Calculated properties

SrMgIr2Si (P4/nmm) / PBEsol with spin–orbit coupling / λ_ep 0.17 / proportion of the total e-ph coupling strength λ carried by the three lowest-lying branches 22 % / T_c 0.00 K / superconducting Tc from anisotropic theory 0.00 K / electronic heat capacity coefficient renormalised by electron-phonon coupling 3.7 mJ/(K² mol of formula units) / sum of the spin-up and spin-down DOS at the Fermi energy 0.27 per eV per atom